Calculated properties

| compound | space group | theory | result |
|---|---|---|---|
| simple cubic BaBiO3 | - | r2SCAN | spectral reflectance at 589 nm 1.991 %; index of refraction n for 589 nm light 1.311; imaginary part of the refractive index at 589 nm 0.099; index of refraction n for 193 nm light 2.303; imaginary part of the refractive index at 193 nm 0.905 |
| monoclinic Ni3CuSn3 | Cm | r2SCAN | formation energy per atom -0.05 eV per atom |